Computed values

When an O atom (bonded to 2 Ga and 1 Zn; 3.95 Å from the defect) at an O vacancy (charge 0; the missing O was bonded to 2 In and 1 Zn; nearest metals In at 2.1 Å, In at 2.2 Å, Zn at 2.5 Å, Zn at 2.8 Å and Zn at 3.6 Å) in underdense amorphous InGaZnO₄ of density 4.75 g/cm³ is calculated with r²SCAN (remark: such values missed their lab check; a learned potential made the glass; the sign means little, as η is near 1), the quadrupole coupling C_Q of ¹⁷O is -4.02 MHz and the field-gradient asymmetry η is 0.98.